formula; symmetry; method; result
B2 Ba1 Ir2; I4/mmm; MS-PBEl; atomic volume 17.7 Å³/atom
Li1 Pt2 Ta1; P4/mmm; r2SCAN; bulk modulus B0 142 GPa